Simulation summary

Q: What does GGA-PBEsol give for the (100) surface of NpAsTe in P4/nmm (10.1 Å film)?
A: The near-Fermi-level density of states (DOS, window half-width ≈ 0.2 eV) is 2.549 states/eV per atom and the spin polarization ratio near the Fermi energy is 94.37 %.

Task: estimate the SevenNet-l3i5 (machine-learned potential) result for NiPtO3 in R-3 (remark: not the ground state).
Answer: C44 48.82 GPa, Poisson's ratio ν_H in the Hill approximation 0.343, polycrystalline longitudinal sound velocity 5.015 km s⁻¹, transverse acoustic velocity v_T in polycrystalline form 2.454 km s⁻¹ and Debye temperature Θ_D from the average sound velocity 369.0 K

Q: What does HSE06 hybrid DFT give for Zr substituting for Ca in CaPd6Bi in P4/mmm (1 in 4)?
A: The near-Fermi-level density of states (DOS, window half-width ≈ 0.4 eV) is 0.248 states/eV per atom.

Q: What does r2SCAN meta-GGA give for the (100) facet of BaMnPF in P4/nmm (slab thickness = 5.9 Å)?
A: The mean nearest-neighbour distance is 2.426 angstrom, the film thickness (nucleus to nucleus) is 4.303 angstrom and the minimum nearest-neighbour distance is 2.294 angstrom.

Q: What does optPBE-vdW give for a substitutional Zn impurity at the Mn site (ZnMn) (4-fold site) in Mn5NiS8 in I-4m2 (1 out of 10) (remark: doubtful: the average over energy may be far from the value at the Fermi level itself, and can even change the other way)?
A: The spin polarization ratio near the Fermi energy is -48.87 %.

Task: estimate the GGA-PBEsol result for a neutral Y vacancy defect (VY) in CsRbY2Se4 in P-6m2 (vs. pure elements, 32 atoms/cell).
Answer: E_f 8.58 eV

Task: estimate the GGA-PBEsol result for the (001) facet of V11Pt in Immm (slab thickness = 18.7 Å).
Answer: surface energy σ 3.11 J m⁻²

Task: estimate the r²SCAN+SOC result for a neutral Au vacancy defect (VAu) (site 1 of 3) in LaAu6 in C2/c (periodic cell with 28 atoms).
Answer: near-Fermi-level density of states (DOS, window half-width ≈ 0.4 eV) 0.368 states/eV per atom

Q: What does PET-OMAD-S (machine-learned potential) give for Ru5Pt in P-6m2?
A: The C44 is 124.5 GPa, the Poisson's ratio ν_H in the Hill approximation is 0.284, the polycrystalline longitudinal sound velocity is 6.015 km s⁻¹, the transverse acoustic velocity v_T in polycrystalline form is 3.306 km s⁻¹ and the Debye temperature Θ_D from the average sound velocity is 459.8 K.

Task: estimate the r²SCAN+SOC result for the (100) facet of Ga3NAsSb in Imm2 (slab thickness = 3.7 Å).
Answer: work function 4.49 eV

Task: estimate the HSE06 hybrid DFT result for the (11-20) facet of Sc4C2SbTe in P-6m2 (slab thickness = 3.4 Å) (remark: doubtful: it includes the strain energy of another functional's geometry).
Answer: surface energy σ 0.85 J m⁻²

Task: estimate the HSE06+D3 result for a sheet of Hf2S3Te in C2/m (4 layers).
Answer: electron affinity χ 4.90 eV